{"compound": "Rh5GaAs", "space_group": "P4/mmm", "system": "at the lattice parameters of Pt5GaAs", "method": "GGA-PBEsol", "density of states within about 0.2 eV of the Fermi energy [states/eV per atom]": 1.213}